Calculated properties

Y₃BiSb₂ (space group P3̄m1, #164) by r2SCAN+rVV10 => band centre from the Fermi level (filled shells, Sb 5s) -9.20 eV, electrons per atom (filled shells, Sb 5p) 3.9, band centre from the Fermi level (filled shells, Sb 5p) -2.36 eV
AgCu₂SiS₄ (space group I4̄2m, #121) by DFT (r2SCAN) => band centre from the Fermi level (filled shells, S 3p) -3.77 eV
Y₈As₃PTe₃ (space group R3̄m, #166) by r2SCAN+rVV10 => band centre from the Fermi level (filled shells, P 3p) -3.27 eV, electrons per atom (filled shells, Te 5s) 1.6, band centre from the Fermi level (filled shells, Te 5s) -12.53 eV, electrons per atom (filled shells, Te 5p) 4.5, band centre from the Fermi level (filled shells, Te 5p) -4.16 eV